Computed values

Q: What does harmonic transition-state theory on RPBE//rev-vdW-DF2 give for SiH3N(CH3)2* → SiH2N(CH3)2* + H* on a RuSi(110) slab (CsCl type, Ru/Si-terminated) with a preadsorbed Si coverage of 14.4 nm⁻² (in-plane cell area 0.97 nm²) (remark: the surface itself rearranges; may be too fast, as any rise to the separated fragments isn't counted)?
A: The log10 of the reaction probability per collision from the gas (300 °C) is -13.3.

Task: estimate the harmonic transition-state theory on rev-vdW-DF2 result for HCHO* → CH2* + O* on Ru(0001) precovered with 11.8 O/nm² (in-plane cell area 1.02 nm²) (remark: this method missed its lab check on clean surfaces' barriers; the barrier may be too high, as the path starts above the reactants' lowest state; the layer rearranges into a higher form than its reference, and a lower one may exist).
Answer: log10 of the forward rate constant in s⁻¹ (200 °C) -0.3, log10 of the forward rate constant in s⁻¹ (300 °C) 2.0, log10 of the forward rate constant in s⁻¹ (400 °C) 3.7, log10 of the backward rate constant in s⁻¹ (300 °C, per site at unit coverages) 1.3 and log10 of the reaction probability per collision from the gas (300 °C, if the layer doesn't block it) -12.0

Q: What does RPBE//r²SCAN+rVV10 give for the reaction Cd* + F* + Sn(acac)2(g) → Cd(acac)* + SnF(acac)(g) at a top Cd atom (originally bonded to 7 F) on (111) facet of CdF2 (surface area of 1.50 nm² per cell) (remark: not checked against measurements)?
A: The reaction energy of the ligand's uptake is 0.63 eV.

Task: estimate the HSE06 on r²SCAN geometries result for an O atom (bonded to 3 Ga; 2.86 Å from the defect) at an O vacancy holding one H (charge +1; as H on metal; the missing O was bonded to 3 Ga; nearest metals Ga at 1.6 Å, Ga at 2.8 Å, Ga at 3.0 Å, Ga at 3.1 Å and Ga at 3.3 Å) in glassy Ga2O3 (remark: such values missed their lab check; a learned potential made the glass).
Answer: quadrupole coupling C_Q of ¹⁷O 4.86 MHz